r2SCAN meta-GGA predicts that V_In–Sn_In in CuAu-I ordered In₀.₅Ga₀.₅As (In and Ga in alternate (001) planes (the real alloy is mostly random), charge -2, atom: As with 2 Ga at 2.49 to 2.50 Å and 1 Sn at 2.61 Å, 2.2 Å from the defect) has a QTAIM atomic charge of As in the ground state of -0.47 e and a change in As Bader charge relative to the perfect crystal of 0.22 e.

r2SCAN meta-GGA predicts that the point defect As_Si in NiSi [Pnma, orthorhombic] (MnP type structure, 96-site supercell) has an As Bader charge of -0.12 e, a closest As-Ni contact of 2.29 Å, a CN(As) of 6, a defect relaxation volume of 3.9 Å3, a minimum elastic dipole eigenvalue P_min of 3.9 eV and an intermediate principal component of the force-dipole tensor of 4.6 eV.

r2SCAN meta-GGA predicts that brittle cleavage along a (111) sheet of As solutes occupying Si lattice sites in CoSi₂ [Fm3̄m, cubic] (fluorite-type structure, 2.05 As per nm² or 1 per 4 primitive cells of the plane, neutral cell, cut between atomic planes 1.53 Å apart, with Si outermost on both sides, with As on the relaxed surface after cleaving) has an As Bader charge of -0.15 e, a closest As-Co contact of 2.33 Å and an As height above the topmost host atom of 0.28 Å.

r2SCAN meta-GGA gives the point defect Niᵢ in zincblende GaAs [F4̄3m, cubic] (charge 0) a Q_As (Bader, single atom at r = 4.6 Å from the defect centre) of -0.65 e and an avg. Bader charge (3 Ga sites, 4.7 Å from defect center) of 0.68 e.